Crystal; Symmetry; Case; Functional; Remark; Result
CsCuS; Cmcm; Cl substituting for S, 1 in 12; DFT (r2SCAN); doubtful: the cell isn't fully relaxed; "net spin moment of the cell 1 μB; largest spin moment on one atom 0.122 μB"
Sc2CdSnO6; R3; neutral Sn-on-Cd antisite, 40-atom cell; DFT (r2SCAN); -; "mean outward shift of the defect site's first shell of neighbours 0.073 Å; largest shift of a host atom 0.127 Å"
rhombohedral Pt3Y8PSe4; R-3m, rhombohedral; neutral Se vacancy (site 2 of 2), 32 atoms per supercell; r2SCAN+SOC; -; density of states within about 0.4 eV of the Fermi level 0.614 states/eV per atom
A15 IrTi3; -; substitutional Zn impurity at the Ir site, 1 in every 8 substituted; DFT (PBEsol); -; substitution energy 1.7 eV
ZrNi2Si2; I4/mmm; Pb substituting for Ni, 1 in 10; vdW-DF-cx; doubtful: it includes the strain energy of another functional's geometry; substitution energy 4.7 eV
Cu2ZrS3; -; neutral Cu-on-S antisite (next to 3 Cu and 1 Zr) in a sheet, 36-atom cell; DFT (LDA); doubtful; work function 4.7 eV
LaRhSi2; Cmcm; (001) surface, 4.2 Å film; DFT (PBEsol); -; surface energy 1.5 J/m2
CuSnBiSe3; P21/m; (001) surface, 8.8 Å film; DFT (PBEsol); -; electron affinity 3.9 eV
monoclinic Ca-La-Ir compound Ca2La2Ir; P2/m, monoclinic; substitutional Rh impurity at the Ir site, 1 in every 6 substituted; DFT (r2SCAN); -; density of states within about 0.4 eV of the Fermi level 0.894 states/eV per atom
Na3Ca3InP4; P63mc; neutral P vacancy (4-fold site), 44-atom cell, from the pure elements; hybrid DFT (HSE06); doubtful: it includes the strain energy of another functional's geometry; formation energy 3.4 eV
triclinic ordered Si0.5Ge0.5; P1, triclinic; neutral Ge vacancy (site 2 of 7), 28-site supercell, μ_Ge at the Ge-rich limit; mBEEF; doubtful: it includes the strain energy of another functional's geometry; formation energy 3.8 eV
monoclinic Al2GaInP2Sb2; Cm, monoclinic; -; DFT (r2SCAN); -; mean electron effective mass 0.22 m_e